Formula, Space group, Method, Bulk modulus K [GPa]
CdSnSbAs, I212121, r2SCAN+rVV10, 50
ErPd3S4, "Pm-3n, cubic", r²SCAN, 118